DFT results

zinc-blende-phase AlN alloyed with As on 4.17% of the anion sublattice, Al48N46As2 supercell, zero stress by r²SCAN+rVV10 => effective coordination number around Al 3.9, average first-shell bond length of Al 1.903 Å, effective coordination number around N 4.0, average first-shell bond length of N 1.900 Å, effective coordination number around As 4.0, average first-shell bond length of As 2.254 Å